{"formula": "Sc2Mg3Si3", "sg": "P63/mcm, No. 193", "xc": "r2SCAN", "mass density [g/cm^3]": 2.60, "energy relative to competing phases [meV per atom]": 93, "cohesive energy of the solid [eV/atom]": 3.82, "N(E_F) [per eV per atom]": 0.15}
{"formula": "BaSc11Zr4N16", "sg": "I4/mmm, No. 139", "xc": "r2SCAN", "mass density [g/cm^3]": 5.23, "cohesive energy of the solid [eV/atom]": 6.49, "N(E_F) [per eV per atom]": 0.123}
{"formula": "Tl2S", "sg": "P63/mmc, No. 194", "xc": "r2SCAN+rVV10", "mass density [g/cm^3]": 8.12, "energy relative to competing phases [meV per atom]": 17, "cohesive energy of the solid [eV/atom]": 3.00, "experiment": "Tl2S (R-3): density = 8.46 g/cm³ (298 K), cohesive energy = 2.52 eV per atom (heats of formation)"}
{"formula": "Y7Co6Al5", "sg": "Pmn21, No. 31", "xc": "r2SCAN", "mass density [g/cm^3]": 5.32, "energy relative to competing phases [meV per atom]": 52, "cohesive energy of the solid [eV/atom]": 4.46, "N(E_F) [per eV per atom]": 0.51}
{"formula": "LiRhCdSn", "sg": "R-3m", "xc": "r2SCAN+rVV10", "mass density [g/cm^3]": 8.53, "energy relative to competing phases [meV per atom]": 16, "cohesive energy of the solid [eV/atom]": 3.46, "N(E_F) [per eV per atom]": 0.29}
{"formula": "Sr8CuCoFe6O24", "sg": "Pm-3m, No. 221", "xc": "r2SCAN", "mass density [g/cm^3]": 5.74, "energy relative to competing phases [meV per atom]": 14, "cohesive energy of the solid [eV/atom]": 5.14, "N(E_F) [per eV per atom]": 0.25}
{"formula": "Sr2Pt2Al", "sg": "Immm, No. 71", "xc": "PBEsol", "mass density [g/cm^3]": 8.49, "energy relative to competing phases [meV per atom]": 24, "N(E_F) [per eV per atom]": 0.45}
{"formula": "orthorhombic Ag2SO4", "xc": "r2SCAN", "mass density [g/cm^3]": 5.40, "energy relative to competing phases [meV per atom]": -102, "experiment": "density = 5450 kg/m³ (302 K)"}
{"formula": "ScH2Cl", "sg": "P-3m1, No. 164", "xc": "r2SCAN", "mass density [g/cm^3]": 2.76, "energy relative to competing phases [meV per atom]": -17, "cohesive energy of the solid [eV/atom]": 3.74}
{"formula": "Sc3S4", "sg": "I4/mmm, No. 139", "xc": "r2SCAN", "mass density [g/cm^3]": 3.17, "energy relative to competing phases [meV per atom]": 49, "cohesive energy of the solid [eV/atom]": 5.58, "N(E_F) [per eV per atom]": 0.26}
{"formula": "LiReO3", "sg": "Im-3, No. 204", "xc": "r2SCAN", "mass density [g/cm^3]": 7.82, "energy relative to competing phases [meV per atom]": 99, "cohesive energy of the solid [eV/atom]": 5.36, "N(E_F) [per eV per atom]": 0.47}
{"formula": "Sr7LaIr4Ta4O24", "sg": "R3, No. 146", "xc": "r2SCAN", "mass density [g/cm^3]": 8.58, "cohesive energy of the solid [eV/atom]": 6.30, "N(E_F) [per eV per atom]": 0.163}
{"formula": "Cu16Se3S5", "sg": "P2", "xc": "r2SCAN", "mass density [g/cm^3]": 6.42, "energy relative to competing phases [meV per atom]": 42, "cohesive energy of the solid [eV/atom]": 3.68}
{"formula": "CsLiB2C14", "sg": "Pmmm", "xc": "r2SCAN", "mass density [g/cm^3]": 2.52, "energy relative to competing phases [meV per atom]": 27, "cohesive energy of the solid [eV/atom]": 6.86, "N(E_F) [per eV per atom]": 0.03}
{"formula": "CoPO4", "sg": "Cmcm, No. 63", "xc": "r2SCAN", "mass density [g/cm^3]": 4.01, "energy relative to competing phases [meV per atom]": -16, "cohesive energy of the solid [eV/atom]": 5.13}
{"formula": "NaTaN2", "sg": "R-3m, No. 166", "xc": "r2SCAN", "mass density [g/cm^3]": 8.10, "energy relative to competing phases [meV per atom]": -166, "cohesive energy of the solid [eV/atom]": 5.77}
{"formula": "La6Cu7Sb8", "sg": "R3, No. 146", "xc": "r2SCAN", "mass density [g/cm^3]": 7.52, "energy relative to competing phases [meV per atom]": 80, "cohesive energy of the solid [eV/atom]": 4.22, "N(E_F) [per eV per atom]": 0.28}
{"formula": "Ta3BeB5", "sg": "P-62m, No. 189", "xc": "r2SCAN", "mass density [g/cm^3]": 11.98, "energy relative to competing phases [meV per atom]": 16, "cohesive energy of the solid [eV/atom]": 7.24, "N(E_F) [per eV per atom]": 0.20}
{"formula": "MnIn4ON4", "sg": "Cmc21, No. 36", "xc": "r2SCAN+rVV10", "mass density [g/cm^3]": 6.49, "energy relative to competing phases [meV per atom]": 65, "cohesive energy of the solid [eV/atom]": 4.08}
{"formula": "CsAuO", "sg": "I4/mmm", "xc": "r2SCAN", "mass density [g/cm^3]": 7.09, "cohesive energy of the solid [eV/atom]": 3.26, "experiment": "CsAuO (tetragonal, KAgO type, I-4): density = 7.26 g/cm³ (directly measured density)"}
{"formula": "Mg9W12(OH)2S24I4Cl12", "sg": "P3, No. 143", "xc": "r2SCAN", "mass density [g/cm^3]": 4.56, "cohesive energy of the solid [eV/atom]": 4.62}
{"formula": "Hf2Ni3Si5", "sg": "Ibam, No. 72", "xc": "r2SCAN", "mass density [g/cm^3]": 8.24, "energy relative to competing phases [meV per atom]": 81, "cohesive energy of the solid [eV/atom]": 5.60, "N(E_F) [per eV per atom]": 0.17}
{"formula": "Al", "sg": "P63/mmc", "xc": "r2SCAN", "mass density [g/cm^3]": 2.81, "energy relative to competing phases [meV per atom]": 5, "cohesive energy of the solid [eV/atom]": 3.59, "N(E_F) [per eV per atom]": 0.34, "experiment": "Al (Fm-3m): cohesive energy = 3.42 eV per atom (sublimation energy); Al (fcc, Fm-3m): density = 2.697 g/cm³"}
{"formula": "MgCoSi", "sg": "P4/nmm", "xc": "r2SCAN", "mass density [g/cm^3]": 4.26, "energy relative to competing phases [meV per atom]": 1, "cohesive energy of the solid [eV/atom]": 4.02, "N(E_F) [per eV per atom]": 0.39}
{"formula": "Co3VN4", "sg": "P-43m, No. 215", "xc": "r2SCAN", "mass density [g/cm^3]": 5.70, "energy relative to competing phases [meV per atom]": 91, "cohesive energy of the solid [eV/atom]": 5.00, "N(E_F) [per eV per atom]": 0.15}
{"formula": "CuMgZnTe3", "sg": "C2/m, No. 12", "xc": "r2SCAN+rVV10", "mass density [g/cm^3]": 5.38, "cohesive energy of the solid [eV/atom]": 3.00, "N(E_F) [per eV per atom]": 0.236}
{"formula": "TlLuO2", "sg": "R-3m, No. 166", "xc": "r2SCAN+rVV10", "mass density [g/cm^3]": 10.76, "energy relative to competing phases [meV per atom]": 91, "cohesive energy of the solid [eV/atom]": 5.77}
{"formula": "HgZn2SiS5", "sg": "P1", "xc": "r2SCAN+rVV10", "mass density [g/cm^3]": 4.57, "energy relative to competing phases [meV per atom]": 43, "cohesive energy of the solid [eV/atom]": 3.38}
{"formula": "ordered GeSe0.75S0.25", "sg": "Pm, No. 6", "xc": "r2SCAN+D4", "mass density [g/cm^3]": 4.99, "energy relative to competing phases [meV per atom]": 22}
{"formula": "ordered WTe0.5Se1.5", "sg": "Cmce, No. 64", "xc": "r2SCAN+rVV10", "mass density [g/cm^3]": 9.18, "energy relative to competing phases [meV per atom]": 19, "cohesive energy of the solid [eV/atom]": 5.01}
{"formula": "La3Ag4Zn2As6", "sg": "P31m, No. 157", "xc": "r2SCAN", "mass density [g/cm^3]": 6.91, "energy relative to competing phases [meV per atom]": 34, "cohesive energy of the solid [eV/atom]": 3.67, "N(E_F) [per eV per atom]": 0.31}
{"formula": "LaNi2Ir3", "sg": "Cm", "xc": "r2SCAN", "mass density [g/cm^3]": 13.84, "energy relative to competing phases [meV per atom]": 339, "cohesive energy of the solid [eV/atom]": 5.88, "N(E_F) [per eV per atom]": 0.98}